We ran HSE06@PBE on Cd6SSe2Te3 [No. 8] (under biaxial strain of -2.25% in the (001) plane) and found that its theoretical minimum direct band gap is 0.903 eV. We ran SevenNet-0 (machine-learned potential) on ordered Ba0.5Sr0.5ZrO3 [No. 25] and found that its bulk modulus B is 144 GPa. When a 2D sheet of cadmium tin oxide CdSn3O4 is calculated with HSE06@PBE, the theoretical Eg is 2.68 eV. When CCrSiTi [No. 160] is calculated with LAK (remark: doubtful: it includes the strain energy of another functional's geometry), the enthalpy of formation is -0.16 eV per atom.